First-principles data

* protolytic elimination of HBr from MoBr4 + HCl to form MoBr3Cl in the gas phase: transition-state theory with Eckart tunneling on ωB97M-V//ωB97X-D3(BJ) (remark: this method missed its lab check on rates; part of the path wasn't followed, so the barrier may be higher) log10 of the fraction of collisions leading to reaction at 100 °C (high-pressure limit) -11.7, log10 of the fraction of collisions leading to reaction at 200 °C (high-pressure limit) -9.9, log10 of the fraction of collisions leading to reaction at 300 °C (high-pressure limit) -8.6, log10 of the fraction of collisions leading to reaction at 400 °C (high-pressure limit) -7.7
* the gas-phase ligand exchange RhH(CO)4 + Ga(CH3)3 → Rh(CH3)(CO)4 + GaH(CH3)2: transition-state theory with Eckart tunneling on ωB97M-V//ωB97X-D3(BJ) (remark: not checked against measurements; a far lower saddle may exist) log10 of the fraction of collisions leading to reaction at 100 °C (high-pressure limit) -30.1, log10 of the fraction of collisions leading to reaction at 200 °C (high-pressure limit) -24.9, log10 of the fraction of collisions leading to reaction at 300 °C (high-pressure limit) -21.5, log10 of the fraction of collisions leading to reaction at 400 °C (high-pressure limit) -19.1
* the gas-phase protolysis Ir(Me-amd)(CO)2 + HCl → IrCl(CO)2 + HMe-amd, HMe-amd: N,N'-dimethylacetamidine, Me-amd: N,N'-dimethylacetamidinate: transition-state theory with Eckart tunneling on ωB97M-V//ωB97X-D3(BJ) (remark: this method missed its lab check on rates; overstated, as the saddle lies below the reactants; the pair may be trapped as a complex) log10 of the fraction of collisions leading to reaction at 100 °C (high-pressure limit) -7.2, log10 of the fraction of collisions leading to reaction at 200 °C (high-pressure limit) -5.3, log10 of the fraction of collisions leading to reaction at 300 °C (high-pressure limit) -5.0, log10 of the fraction of collisions leading to reaction at 400 °C (high-pressure limit) -4.9
* protolytic elimination of HCl from W(OH)Cl4 + H2O to form W(OH)2Cl3 in the gas phase: transition-state theory with Eckart tunneling on ωB97M-V//ωB97X-D3(BJ) (remark: this method missed its lab check on rates; strong spin-orbit coupling is left out) log10 of the fraction of collisions leading to reaction at 100 °C (high-pressure limit) -4.8, log10 of the fraction of collisions leading to reaction at 200 °C (high-pressure limit) -4.8, log10 of the fraction of collisions leading to reaction at 300 °C (high-pressure limit) -4.7, log10 of the fraction of collisions leading to reaction at 400 °C (high-pressure limit) -4.7
* the gas-phase oxidative addition Pt(CH3)2(cod) + CH3CH2I → Pt(C2H5)(CH3)2(cod)I, cod: 1,5-cyclooctadiene: transition-state theory with Eckart tunneling on ωB97M-V//ωB97X-D3(BJ) (remark: this method missed its lab check on rates; may be far slower at low pressure; backside and radical paths weren't searched) log10 of the fraction of collisions leading to reaction at 100 °C (high-pressure limit) -27.3, log10 of the fraction of collisions leading to reaction at 200 °C (high-pressure limit) -22.8, log10 of the fraction of collisions leading to reaction at 300 °C (high-pressure limit) -19.8, log10 of the fraction of collisions leading to reaction at 400 °C (high-pressure limit) -17.7